According to ωB97X-D3(BJ), the gas-phase reaction HfCp2Cl2 + HOSiH2OSiH2OH → Hf(OSiH2OSiH2OH)Cp2Cl + HCl (second reactant: a molecular model of a pair of neighbouring silanols; surface modeled: silica) has a H-O Mayer bond order (longer reacting bond in the second reactant) of 0.93. At the ωB97X-D3(BJ) level, the gas-phase reaction Si(CH3)3(OCH3) + HOSiH2OSiH2OH → Si(CH3)3(OSiH2OSiH2OH) + CH3OH (second reactant: a molecular model of a pair of neighbouring silanols; surface modeled: silica) shows a H-O Mayer bond order (longer reacting bond in the second reactant) of 0.93.